DFT-PBEsol run on Hf₂Au₃Li [P4mm, tetragonal] (remark: without LO-TO splitting) finished: top zone-centre optical mode = 438 1/cm
DFT-HSE06 run on Ba2SrNa [F-43m] finished: electronic DOS in a window of about ±0.2 eV centered on the Fermi energy = 1.234 states/eV per atom, c11 = 6.37 GPa, c12 = 7.55 GPa, c44 = 4.50 GPa
MACE-MPA-0 (machine-learned potential) run on Au2ZnSiTe4 [I-4] (remark: without LO-TO splitting) finished: top zone-centre optical mode = 269 1/cm
DFT-r2SCAN run on sinoite (Si₂N₂O) finished: formation energy from the elements = -1.83 eV/atom [experiment: formation enthalpy = -925 kJ/mol (sinoite, 298.15 K)]
PET-OMAD-S (machine-learned potential) run on InAl₂SbAs₂ [P3m1, trigonal] finished: average volume per atom = 26.7 Å³/atom
optB86b-vdW run on beta-MoB₂ finished: computed bandgap = 0.00 eV [experiment: MoB2 (hexagonal, P6/mmm): band gap = 0 eV (metallic, no gap)]
PET-MAD-S 1.6 (machine-learned potential) run on AgHBrI [Pm, monoclinic] finished: lowest zone-centre optic mode frequency (negative when imaginary) = -26.41 1/cm
mBJ run on InAl5N4As2 [R3] finished: electron effective mass = 0.29 mₑ
HSE06+BSE run on ZrMo₂O₈ [P-3m1, trigonal] finished: EB of the lowest-lying direct exciton = 1.264 eV, photon energy of the first optically allowed exciton resonance = 3.684 eV, n_BSE(589 nm) = 2.098
AM05 run on SrMgAg₂Al₂ [C2/m, monoclinic] finished: computed bandgap = 0.00 eV
CHGNet 0.3.0 (machine-learned potential) run on YNi₂B₂C [I4/mmm, tetragonal], -1.2% biaxial strain in the (100) plane finished: average volume per atom = 10.8 Å³/atom
DFT-HSE06 run on CaLaCu₂As₂ [P-3m1, trigonal], on the lattice of CaLaPd2As2 finished: electronic DOS in a window of about ±0.2 eV centered on the Fermi energy = 0.270 states/eV per atom